Computed values

According to DFT-r2SCAN, a (10-12)-oriented surface of calcium magnesium nitride CaMg2N2 (space group P-3m1, #164) (terminated by a half layer of Ca, with Mg beneath) has an outward displacement of the outermost Ca atoms relative to the slab centre of -0.06 Å.

At the DFT-r2SCAN level, a (010)-oriented surface of Pr11Ni4In9 intermetallic (space group Cmmm, #65) (terminated by 2 In, with 2 Pr beneath) shows an outward displacement of the outermost In atoms relative to the slab centre of -0.06 Å.

At the DFT-r2SCAN level, clinoenstatite-type MgGeO3(010) surface (terminated by 2 O, with Mg beneath) shows an outward displacement of the outermost O atoms relative to the slab centre of -0.01 Å.

At the DFT-r2SCAN level, a (103)-oriented surface of cerium palladium arsenide CePd2As2 (space group I4/mmm, #139) (Pd-terminated, with As beneath) shows an outward displacement of the outermost Pd atoms relative to the slab centre of -0.60 Å.